## ScCo3B2 in P6/mmm
r²SCAN results
total magnetic moment per atom: 0.00 μ_B/atom

## Sr$_3$RhRu$_2$O$_9$ in P$\bar{3}$m1, trigonal
r²SCAN results
total magnetic moment per atom: 0.39 μ_B/atom

## C$_{24}$H$_{16}$Cu$_4$N$_{30}$ in P$\bar{1}$, triclinic
r2SCAN+rVV10 results
total magnetic moment per atom: 0.03 μ_B/atom

## La$_2$Co$_4$InGe$_3$ in P$\bar{4}$m2, tetragonal
r²SCAN results
total magnetic moment per atom: 0.00 μ_B/atom

## CrNb$_2$O$_6$ in C2/m, monoclinic
r2SCAN+U results
total magnetic moment per atom: 0.00 μ_B/atom

## La$_5$Sn$_2$P$_2$ in Cmce, orthorhombic
r2SCAN+rVV10 results
total magnetic moment per atom: 0.00 μ_B/atom

## VCo$_6$Ga in P4/mmm, tetragonal
r²SCAN results
total magnetic moment per atom: 0.84 μ_B/atom

## VNi$_6$ in R$\bar{3}$m, rhombohedral
r²SCAN results
total magnetic moment per atom: 0.00 μ_B/atom

## MoNiPt6 in C2/m
r²SCAN results
total magnetic moment per atom: 0.19 μ_B/atom

## RbFe(SeO$_4$)$_2$ in P321, trigonal
r2SCAN+U results
total magnetic moment per atom: 0.42 μ_B/atom

## CoPd$_2$Cu in P4/mmm, tetragonal
r²SCAN results
total magnetic moment per atom: 0.64 μ_B/atom

## Sc$_4$NiIr$_3$ in I4/mmm, tetragonal
r²SCAN results
total magnetic moment per atom: 0.00 μ_B/atom

## Y$_8$CuAl$_2$ in C2/m, monoclinic
r²SCAN results
total magnetic moment per atom: 0.12 μ_B/atom

## GdUTe$_4$ in Imm2, orthorhombic
r2SCAN+rVV10 results
total magnetic moment per atom: 0.00 μ_B/atom

## MnPt$_8$Cu$_2$ in C2/m, monoclinic
r²SCAN results
total magnetic moment per atom: 0.00 μ_B/atom

## Sc2Fe in P-1
r²SCAN results
total magnetic moment per atom: 0.00 μ_B/atom

## Co$_4$PdPt$_4$ in I4/mmm, tetragonal
r²SCAN results
total magnetic moment per atom: 1.06 μ_B/atom

## Np2AsH2S in P-3m1
r²SCAN results
total magnetic moment per atom: 0.00 μ_B/atom

## Cs2PbV3F12 in C2/m
r2SCAN+U results
total magnetic moment per atom: 0.39 μ_B/atom

## CaGdAgS$_3$ in C2/m, monoclinic
r²SCAN results
total magnetic moment per atom: 0.00 μ_B/atom

## LiScPaSe4 in Imma
r2SCAN+rVV10 results
total magnetic moment per atom: 0.00 μ_B/atom

## C32H20Cl4Cu2N2O8 in C2/m
r2SCAN+rVV10 results
total magnetic moment per atom: 0.00 μ_B/atom

## Li$_8$CoO$_6$ in P6$_3$cm, hexagonal
r2SCAN+U results
total magnetic moment per atom: 0.33 μ_B/atom

## Mn$_2$PuO$_6$ in Pnnm, orthorhombic
r2SCAN+U results
total magnetic moment per atom: 1.11 μ_B/atom

## KLiPuCl$_5$ in C2/c, monoclinic
r2SCAN+rVV10 results
total magnetic moment per atom: 0.62 μ_B/atom

## RbSrTiCl$_6$ in Cc, monoclinic
r2SCAN+U+rVV10 results
total magnetic moment per atom: 0.11 μ_B/atom

## YFe$_6$Sn$_6$ in P6/mmm, hexagonal
r²SCAN results
total magnetic moment per atom: 0.00 μ_B/atom

## Ni$_2$CoSi in P2$_1$/m, monoclinic
r²SCAN results
total magnetic moment per atom: 0.43 μ_B/atom

## Cs$_3$TeF$_8$ in I$\bar{4}$2m, tetragonal
r²SCAN results
total magnetic moment per atom: 0.00 μ_B/atom

## Rb$_2$NaCaF$_6$ in Fm$\bar{3}$m, cubic
r²SCAN results
total magnetic moment per atom: 0.10 μ_B/atom

## CsCoScTe$_3$ in Cmcm, orthorhombic
r2SCAN+rVV10 results
total magnetic moment per atom: 0.00 μ_B/atom

## Na5Ce3O8 in R-3m
r2SCAN+U results
total magnetic moment per atom: 0.06 μ_B/atom